{"compound": "tetragonal ZrSiS", "space_group": "P4/nmm", "system": "substitutional arsenic impurity at the silicon site (As_Si), 1 out of 8", "method": "DFT (r2SCAN)", "substitution energy [eV]": 0.12}